- sodium erbium oxide NaErO2 (C2/c, monoclinic): hybrid DFT (HSE06) (remark: 4f levels left out) theoretical minimum direct energy gap 6.03 eV
- K3O(NO3) (R3m, rhombohedral): hybrid DFT (HSE06) theoretical minimum direct energy gap 1.28 eV
- palladium fluoride PdF2 (Pbca, orthorhombic): hybrid DFT (HSE06) theoretical minimum direct energy gap 3.42 eV, D_calc 5.43 g/cm^3; vs measured: PdF2 (phase not stated): density = 5.76 g/cm³
- calcium lead selenide CaPb4Se5 (I4/m, tetragonal): hybrid DFT (HSE06) theoretical minimum direct energy gap 1.50 eV
- sodium beryllium sulfide Na2BeS2 (Ibam, orthorhombic): hybrid DFT (HSE06) theoretical minimum direct energy gap 4.91 eV
- Cs2BeTeS (Ima2, orthorhombic): HSEsol theoretical minimum direct energy gap 3.37 eV, D_calc 4.25 g/cm^3, formation energy with respect to competing phases 111 meV/atom
- sodium lithium aluminum telluride NaLiAl2Te4 (I-4, tetragonal): hybrid DFT (HSE06) theoretical minimum direct energy gap 3.29 eV, D_calc 3.82 g/cm^3, formation energy with respect to competing phases 15 meV/atom
- Co3RuO6 (R3): r²SCAN+U theoretical minimum direct energy gap 1.02 eV